1. Ba2Sr2Ti3GeO12 [R-3m]: r²SCAN mean atomic volume 12.1 Å^3/atom